Computed values

Within DFT (r2SCAN), tetragonal ordered Mg0.5Hg0.5SiP2 (space group No. 82) (absolute temperature 300 K) is found to have a frequency below which heat is carried (50%) of 31 cm-1 and a frequency below which heat is carried (90%) of 168 cm-1.